Mg3VRh4 [P4/mmm], (1 1 0) surface plane, 8.6 Å film
functional: DFT-r2SCAN
average nearest-neighbour interatomic distance: 2.573 Å
distance between the top and bottom atomic planes of the slab: 6.799 Å
minimum distance between any two atoms: 2.395 Å

SrMgIn3 [I-4m2], (1 0 0) surface plane, 9.3 Å film
functional: DFT-r2SCAN
average nearest-neighbour interatomic distance: 3.006 Å
distance between the top and bottom atomic planes of the slab: 7.798 Å
minimum distance between any two atoms: 2.839 Å

MgYAuAg [F-43m], (110) surface, 4.9 Å film
functional: DFT-PBEsol
average nearest-neighbour interatomic distance: 2.817 Å
distance between the top and bottom atomic planes of the slab: 2.504 Å
minimum distance between any two atoms: 2.785 Å

Rh6Zn5B [Immm], (0 0 1) surface plane, 6.1 Å film
functional: DFT-r2SCAN
average nearest-neighbour interatomic distance: 2.414 Å
distance between the top and bottom atomic planes of the slab: 4.651 Å
minimum distance between any two atoms: 2.255 Å

Pd2AgSb [Fm-3m], (1 1 0) surface plane, 6.8 Å film
functional: DFT-r2SCAN
average nearest-neighbour interatomic distance: 2.742 Å
distance between the top and bottom atomic planes of the slab: 4.755 Å
minimum distance between any two atoms: 2.681 Å

ordered Hf0.5Zr0.5Zn2 [Immm], (1 0 0) surface plane, 8.5 Å film
functional: DFT-r2SCAN
average nearest-neighbour interatomic distance: 2.633 Å
distance between the top and bottom atomic planes of the slab: 6.630 Å
minimum distance between any two atoms: 2.429 Å

Hf2TiCrN4 [I-4m2], (1 0 0) surface plane, 6.6 Å film
functional: DFT-r2SCAN
average nearest-neighbour interatomic distance: 2.106 Å
distance between the top and bottom atomic planes of the slab: 4.681 Å
minimum distance between any two atoms: 1.980 Å

ordered Ta0.5Nb0.5N [Imm2], (1 0 0) surface plane, 4.3 Å film
functional: DFT-PBEsol
average nearest-neighbour interatomic distance: 2.073 Å
distance between the top and bottom atomic planes of the slab: 2.873 Å
minimum distance between any two atoms: 2.042 Å

ordered WSe0.5Te1.5 [Cm], sheet, 2 layers
functional: r²SCAN+rVV10
average nearest-neighbour interatomic distance: 2.628 Å
height difference Δz between the highest and lowest atoms: 10.71 Å
average layer-to-layer distance: 7.033 Å

Sc4RhCu2Ga [R-3m], (10-10) surface, 5.3 Å film
functional: DFT-r2SCAN
average nearest-neighbour interatomic distance: 2.631 Å
distance between the top and bottom atomic planes of the slab: 4.166 Å
minimum distance between any two atoms: 2.542 Å

MoNi2 [P6/mmm], (10-11) surface plane, 10.2 Å film
functional: DFT-r2SCAN
average nearest-neighbour interatomic distance: 2.395 Å
distance between the top and bottom atomic planes of the slab: 8.713 Å
minimum distance between any two atoms: 2.334 Å

Au4Cu5Zn [C2/m], (100) surface, 13.4 Å film
functional: DFT-r2SCAN
average nearest-neighbour interatomic distance: 2.594 Å
distance between the top and bottom atomic planes of the slab: 11.95 Å
minimum distance between any two atoms: 2.513 Å

Rh2O3 [Pbcn], (010) surface, 5.2 Å film
functional: DFT-r2SCAN
average nearest-neighbour interatomic distance: 1.960 Å
distance between the top and bottom atomic planes of the slab: 4.438 Å
minimum distance between any two atoms: 1.869 Å

Sr2Ag3In6 [P-62m], (10-10) surface, 7.3 Å film
functional: DFT-r2SCAN
average nearest-neighbour interatomic distance: 2.873 Å
distance between the top and bottom atomic planes of the slab: 5.264 Å
minimum distance between any two atoms: 2.660 Å

CaPt2GeSi [P4/nmm], (100) surface, 8.5 Å film
functional: DFT-r2SCAN
average nearest-neighbour interatomic distance: 2.541 Å
distance between the top and bottom atomic planes of the slab: 6.801 Å
minimum distance between any two atoms: 2.333 Å

MnRuNiAl [F-43m], (1 1 0) surface plane, 4.1 Å film
functional: DFT-r2SCAN
average nearest-neighbour interatomic distance: 2.477 Å
distance between the top and bottom atomic planes of the slab: 2.243 Å
minimum distance between any two atoms: 2.462 Å